At the r2SCAN on r2SCAN+rVV10 geometries level, a surface Co atom (bonded to 9 Co, and to Si of the adsorbate; level with the adsorbate-free surface's top heavy atom) beside the adsorbed product of the step SiH3(NiPr2) → SiH3* + NiPr2* on clean Co(0001) surface (coverage 1.19 per nm²) (remark: the product may have lower forms) shows a Bader charge of Co (ground state) of -0.21 e, a Bader charge of Co (with the core hole, counting its charge) of -0.26 e, a local spin moment of Co (ground state) of 1.58 μB and a local spin moment of Co (with the core hole) of 0.36 μB.